First-principles data

Calculations on AgAlSnS$_{4}$ (Imma, #74) with r2SCAN yield a mean electron mass of 0.25 m_e.
Calculations on MgGeS$_{3}$ (P2$_{1}$/c, #14) with r2SCAN+rVV10 yield a mean electron mass of 0.46 m_e.
With r2SCAN, we obtain for Ta$_{2}$Ru$_{3}$Si$_{2}$ (R3m, #160) a mean electron mass of 0.31 m_e.
With r2SCAN+rVV10, we obtain for Cs$_{2}$SnGeBr$_{6}$ (Fm$\bar{3}$m, #225) a mean electron mass of 0.24 m_e.
Calculations on Ba$_{2}$CaPbSe$_{4}$ (P2/m, #10) with r2SCAN+rVV10 yield a mean electron mass of 0.47 m_e.
Calculations on trigonal ordered Rb0.5K1.5ZnH4 (P-3m1) with r2SCAN yield a mean electron mass of 1.00 m_e.
With r2SCAN+rVV10, we obtain for C$_{6}$H$_{6}$CaCl$_{2}$N$_{2}$O (Pc, #7) a mean electron mass of 3.00 m_e.
With r2SCAN+U, we obtain for RaMnO$_{2}$ (P3$_{1}$21, #152) a mean electron mass of 0.52 m_e.
With r2SCAN, we obtain for Hf(O$_{2}$)(SO$_{4}$) (Pnma, #62) a mean electron mass of 1.50 m_e.
With r2SCAN, we obtain for Fr$_{2}$(NH$_{3}$)H$_{2}$ (Cm, #8) a mean electron mass of 0.99 m_e.
Calculations on MnPaSbO$_{6}$ (P$\bar{3}$1c, #163) with r2SCAN+U yield a mean electron mass of 26.00 m_e.
With r2SCAN+rVV10, we obtain for Tl$_{4}$BiF$_{7}$ (C2/m, #12) a mean electron mass of 0.61 m_e.
Calculations on Ca$_{2}$ZrSi$_{4}$O$_{12}$ (P2$_{1}$/m, #11) with r2SCAN yield a mean electron mass of 3.20 m_e.
With r2SCAN+U, we obtain for CsK$_{2}$CrO$_{4}$ (I$\bar{4}$2m, #121) a mean electron mass of 2.80 m_e.
Calculations on CuTe2I (P21/c) with r2SCAN+rVV10 yield a mean electron mass of 1.00 m_e.
With r2SCAN+rVV10, we obtain for C$_{4}$H$_{4}$CoN$_{2}$O$_{6}$V$_{2}$ (C2/c, #15) a mean electron mass of 7.50 m_e.
With r2SCAN, we obtain for Tl$_{2}$Ag$_{2}$NpS$_{4}$ (C2/m, #12) a mean electron mass of 3.90 m_e.
With r2SCAN, we obtain for KLiMnSe$_{2}$ (I$\bar{4}$m2, #119) a mean electron mass of 1.50 m_e.
Calculations on Pb(IO$_{3}$)$_{2}$ (Pbcn, #60) with r2SCAN+rVV10 yield a mean electron mass of 0.57 m_e.
With r2SCAN, we obtain for Li$_{3}$AsSe$_{4}$ (Pmn2$_{1}$, #31) a mean electron mass of 0.95 m_e.
With r2SCAN+rVV10, we obtain for C$_{10}$H$_{15}$Cl$_{2}$N$_{3}$Zn (P$\bar{1}$, #2) a mean electron mass of 6.50 m_e.
With r2SCAN+rVV10, we obtain for Zn$_{4}$MnTe$_{5}$ (Cm, #8) a mean electron mass of 1.40 m_e.
Calculations on Na$_{3}$TbAc$_{2}$S$_{6}$ (C2/m, #12) with r2SCAN+rVV10 yield a mean electron mass of 0.59 m_e.
Calculations on Cu$_{13}$TiSb$_{3}$S$_{16}$ (P$\bar{4}$3n, #218) with r2SCAN yield a mean electron mass of 0.10 m_e.